DFT results

crystal; system; method; remark; result
hydroxyl-covered monoclinic ZrO₂(-111) with a bridging OH density of 4.5 × 10¹⁴ cm⁻²; "surface Zr atom (bonded to 6 O, and to N of the adsorbate; 1.8 Å below the adsorbate-free surface's top heavy atom; one of 2 alike) beside reacted benzotriazole (split into C6H4N3 (on Zr) and H (on O)), surface coverage 0.75 nm⁻²"; r2SCAN on r2SCAN+rVV10 geometries; other products may be lower; "Bader charge of Zr (ground state) 2.63 e; Bader charge of Zr (with the core hole, counting its charge) 2.67 e; range of the initial-state Zr 3d5/2 shifts over the like atoms (highest less lowest) 0.26 eV"
α-cristobalite SiO2(101) with 4.9 single silanols per nm²; "Zr atom (in C9H17N2Zr; bonded to 2 N and 5 C, and to O of the surface) of the adsorbed product of the step O-H* + ZrCp(NMe2)3 → O-Zr(C5H5)(NMe2)2* + HNMe2, coverage 0.61 per nm²"; r2SCAN on r2SCAN+rVV10 geometries; the product may have lower forms; "Bader charge of Zr (ground state) 2.34 e; Bader charge of Zr (with the core hole, counting its charge) 2.24 e; adsorbate's gain of Bader electrons with the core hole (which overstates the charge transfer) 0.20"